DFT results

We ran PET-OMat-S (machine-learned potential) on Zr2N2Se (space group C2/m) and found that its atomic volume is 15.5 Å^3/atom.
When Au$_2$AgZn (space group No. 166) is calculated with DFT-HSE06, the atomic volume is 17.0 Å^3/atom.
When LuNbGe$_4$ (space group No. 38) is calculated with DFT-r2SCAN, the atomic volume is 18.1 Å^3/atom.
We ran PET-OMAD-S (machine-learned potential) on In$_2$SbTe (space group No. 123) and found that its atomic volume is 28.1 Å^3/atom.
When Cd2Mg3S3Se2 (space group R3m) is calculated with DFT-PBEsol, the atomic volume is 24.7 Å^3/atom.
We ran rVV10 on TaSiTe (space group No. 129) and found that its atomic volume is 21.7 Å^3/atom.
When Ti$_2$VGeSi$_5$ (space group No. 5) is calculated with DFT-PBEsol, the atomic volume is 13.6 Å^3/atom.
We ran rev-vdW-DF2 on WSi (space group P213) and found that its atomic volume is 14.5 Å^3/atom.
We ran DFT-HSE06 on TiNb$_3$Cu$_2$Al$_6$ (space group No. 160) and found that its atomic volume is 15.1 Å^3/atom.
We ran DFT (LDA) on Ag$_2$HgGeS$_3$Te (space group No. 8) (+3% equibiaxial strain in (001)) and found that its atomic volume is 23.8 Å^3/atom.
When ordered Zr$_{0.5}$Ti$_{0.5}$S$_2$ (space group No. 74) is calculated with DFT (LDA), the atomic volume is 19.8 Å^3/atom.
When TaMn$_3$Ge$_2$C$_2$ (space group No. 156) is calculated with r2SCAN+rVV10, the atomic volume is 11.9 Å^3/atom.
We ran r2SCAN+D3(BJ)-ATM on Sr$_2$AlAsO$_6$ (space group No. 225) (uniaxial [111] strain of +1%) and found that its atomic volume is 10.7 Å^3/atom.
When Mg4Cd2TeSe5 (space group P1) is calculated with WC, the atomic volume is 28.3 Å^3/atom.
When ordered CdSe$_{0.25}$Te$_{0.75}$ (space group No. 121) is calculated with DFT-r2SCAN, the atomic volume is 33.5 Å^3/atom.
We ran SevenNet-0 (machine-learned potential) on PtNi4 (space group I4/m) (-4.5% uniaxial strain along [110]) and found that its atomic volume is 11.8 Å^3/atom.